DFT results

L21 TiCu2Al, uniaxially strained by +3% along [110] by r2SCAN → density 6.189 g cm⁻³, mean nearest-neighbour (NN) spacing 2.578 Å, shortest Cu–neighbor distance in the first coordination shell 2.576 Å, d_max from Cu to its first coordination shell 2.628 Å, average Poisson strain -0.810 %
body-centered cubic sulphur hexafluoride by HSE06+D3 → density 2.518 g cm⁻³, mean nearest-neighbour (NN) spacing 1.563 Å, shortest S–neighbor distance in the first coordination shell 1.563 Å, d_max from S to its first coordination shell 1.563 Å [expt.: SF6 (phase not stated): density 2.863 g/cm³ (77.95 K)]
Hf2TaInC (space group P4/mmm) by r2SCAN → density 12.54 g cm⁻³, mean nearest-neighbour (NN) spacing 2.377 Å, lattice parameter a 4.579 Å, c-axis length 4.199 Å, average distance from the Ta site to its 2 nearest neighbors 2.099 Å
Mg2ZnS3 (space group Cc) by HSE06 → density 2.672 g cm⁻³, mean nearest-neighbour (NN) spacing 2.388 Å, lattice parameter a 6.837 Å, b 11.86 Å, c-axis length 6.830 Å, ∠(a, c) of the conventional cell 109.4 °
BSCl (space group P21/m) by HSE06+D3 → density 2.175 g cm⁻³, mean nearest-neighbour (NN) spacing 1.828 Å, lattice parameter a 5.549 Å, b 3.140 Å, c-axis length 6.880 Å, ∠(a, c) of the conventional cell 93.86 °
ordered Cs0.5Rb0.5KZnO2 (space group Amm2) by r2SCAN → density 3.588 g cm⁻³, mean nearest-neighbour (NN) spacing 2.164 Å, lattice parameter a 5.784 Å, b 5.806 Å, c-axis length 13.54 Å, Rb–neighbour distance averaged over the 5 closest atoms 2.898 Å
Ag2PbSiTe4 (space group I-42m) by r2SCAN → density 5.926 g cm⁻³, mean nearest-neighbour (NN) spacing 2.679 Å, lattice parameter a 6.786 Å, c-axis length 11.70 Å, average distance from the Pb site to its 4 nearest neighbors 3.185 Å
copper(II) oxide (space group P42/mmc) by r2SCAN → density 6.119 g cm⁻³, mean nearest-neighbour (NN) spacing 1.936 Å, lattice parameter a 2.901 Å, c-axis length 5.132 Å, average distance from the Cu site to its 4 nearest neighbors 1.936 Å [expt.: CuO (tenorite, C2/c): density 6.4 g/cm³]
K2CdSnCl6 (space group R-3) by HSE06 → density 2.888 g cm⁻³, mean nearest-neighbour (NN) spacing 2.766 Å, lattice parameter a 7.560 Å, c-axis length 18.19 Å, K–neighbour distance averaged over the 9 closest atoms 3.569 Å
CaSnF6 (space group Fm-3m) by r2SCAN → density 3.028 g cm⁻³, mean nearest-neighbour (NN) spacing 2.003 Å, lattice parameter a 8.427 Å, average distance from the Sn site to its 6 nearest neighbors 1.968 Å
Na2Pd3 (space group Immm) by PBEsol → density 6.043 g cm⁻³, mean nearest-neighbour (NN) spacing 2.693 Å, lattice parameter a 4.429 Å, b 5.120 Å, c-axis length 8.852 Å, average distance from the Na site to its 15 nearest neighbors 3.266 Å
AlN (space group P42/mnm) by r2SCAN → density 3.150 g cm⁻³, mean nearest-neighbour (NN) spacing 1.862 Å, lattice parameter a 5.282 Å, c-axis length 3.098 Å, min. NN distance for Al 1.862 Å [expt.: AlN (wurtzite, P63mc): density 3.26 g/cm³ (300 K)]
BiSb5As3Se3 (space group Cm) by PBEsol → density 7.078 g cm⁻³, mean nearest-neighbour (NN) spacing 2.883 Å, lattice parameter a 6.775 Å, b 12.63 Å, c-axis length 7.501 Å, ∠(a, c) of the conventional cell 110.7 °
Al3ScO6 (space group R-3) by r2SCAN → density 3.815 g cm⁻³, mean nearest-neighbour (NN) spacing 1.870 Å, lattice parameter a 8.298 Å, c-axis length 9.719 Å, average distance from the Al site to its 6 nearest neighbors 1.976 Å
InGaAlP3 (space group P63mc) by r2SCAN → density 3.808 g cm⁻³, mean nearest-neighbour (NN) spacing 2.396 Å, lattice parameter a 3.955 Å, c-axis length 19.60 Å, average distance from the P site to its 4 nearest neighbors 2.433 Å
Pb4GeSe3Te2 (space group R3m) by HSE06 → density 7.772 g cm⁻³, mean nearest-neighbour (NN) spacing 3.066 Å, lattice parameter a 4.375 Å, c-axis length 53.88 Å, average distance from the Ge site to its 6 nearest neighbors 2.919 Å